First-principles data

When manganese on the tungsten site in Ba2O6SrW in C2/m (under the most favorable growth conditions for the defect) is calculated with r2SCAN with HSE06 band edges, the formation energy (charge +1, Fermi level at VBM) is 1.29 eV, the formation energy (charge 0, Fermi level at VBM) is 2.36 eV, the formation energy (charge -1, Fermi level at VBM) is 3.58 eV and the formation energy (charge -2, Fermi level at VBM) is 5.12 eV.
When the cadmium self-interstitial in CdMg2O3 in P-3m1 (under the most favorable growth conditions for the defect) is calculated with r2SCAN with HSE06 band edges, the formation energy (charge +2, Fermi level at VBM) is 2.21 eV.
We ran r2SCAN with HSE06 band edges on arsenic on the germanium site in GeO4Sr2 in P21/c (under the most favorable growth conditions for the defect) and found that its formation energy (charge 0, Fermi level at VBM) is 1.34 eV.
We ran r2SCAN with HSE06 band edges on In on Bi's site in Bi3InMo2O12 in C2/c (site 4e at 0 0.16 0.25, in the growth that favours it most) and found that its formation energy (charge +1, Fermi level at VBM) is 1.11 eV and its formation energy (charge 0, Fermi level at VBM) is 1.08 eV.
We ran r2SCAN+rVV10 with HSE06 band edges on nickel on the indium site in AgIn3P2Te2 in P-4m2 (Wyckoff 1d, x = 0, y = 0, z = 0.5, most favourable chemical potentials for this defect) (remark: further charges may be stable) and found that its formation energy (charge -1, Fermi level at VBM) is 2.06 eV.
We ran r2SCAN with HSE06 band edges on tungsten on the tantalum site in monoclinic O3RbTa in C2/m (4i site, fractional coordinates 0.26, 0, 0.7, growth regime where this defect forms most readily) and found that its formation energy (charge +1, Fermi level at VBM) is -3.02 eV, its formation energy (charge 0, Fermi level at VBM) is 0.90 eV and its formation energy (charge -1, Fermi level at VBM) is 5.67 eV.
We ran r2SCAN with HSE06 band edges on Gd on Y's site in Y3TaO7 in C2221 (site 4a at -0.03 0 0, in the growth that favours it most) (remark: Its formation energy is below zero at every Fermi level, so either the crystal takes up this defect in bulk, or a competing phase that would limit it isn't listed) and found that its formation energy (charge 0, Fermi level at VBM) is -0.11 eV, its formation energy (charge -1, Fermi level at VBM) is 4.40 eV and its formation energy (charge -2, Fermi level at VBM) is 8.47 eV.
We ran r2SCAN with HSE06 band edges on Al on Sn's site in ZnSnF6 in R-3 (in the growth that favours it most) (remark: further charges may be stable) and found that its formation energy (charge 0, Fermi level at VBM) is 1.33 eV.
When Hf on Ba's site in BaHfN2 in P4/nmm (in the growth that favours it most) is calculated with r2SCAN with HSE06 band edges (remark: further charges may be stable), the formation energy (charge +2, Fermi level at VBM) is -1.22 eV and the formation energy (charge +1, Fermi level at VBM) is 0.74 eV.
When fluorine on the oxygen site in Bi3LuO6 in R-3 (18f position, fractional coordinates 0.02, 0.17, 0.87, synthesis conditions most favouring the defect) is calculated with r2SCAN with HSE06 band edges, the formation energy (charge 0, Fermi level at VBM) is 0.68 eV.
We ran r2SCAN with HSE06 band edges on vanadium on the copper site in CuFSSr in P4/nmm (under the most favorable growth conditions for the defect) (remark: further charges may be stable) and found that its formation energy (charge +2, Fermi level at VBM) is 0.70 eV.
We ran r2SCAN with HSE06 band edges on Ti on Al's site in Ba3AlF9 in Pnma (in the growth that favours it most) and found that its formation energy (charge +1, Fermi level at VBM) is -4.85 eV, its formation energy (charge 0, Fermi level at VBM) is 0.09 eV, its formation energy (charge -1, Fermi level at VBM) is 7.02 eV, its formation energy (charge -2, Fermi level at VBM) is 15.03 eV and its formation energy (charge -3, Fermi level at VBM) is 23.52 eV.